DFT (r2SCAN) gives FrRu2O8 [R-3m, No. 166] an ω_p of 0.74 eV, a v_F,rms of 0.77 ×10⁵ m/s, a product of electrical resistivity ρ and carrier mean free path λ of 74.3 ×10⁻¹⁶ Ω m², a plasma frequency along the direction where it is lowest of 0.71 eV, a ħω_p (max) of 0.80 eV and a ρλ along the most favorable axis of 61.7 ×10⁻¹⁶ Ω m².
DFT (r2SCAN) gives CaScNi2Al4 [Amm2] an ω_p of 4.02 eV, a v_F,rms of 4.56 ×10⁵ m/s, a product of electrical resistivity ρ and carrier mean free path λ of 14.8 ×10⁻¹⁶ Ω m², a plasma frequency along the direction where it is lowest of 3.39 eV, a ħω_p (max) of 4.77 eV and a ρλ along the most favorable axis of 11.3 ×10⁻¹⁶ Ω m².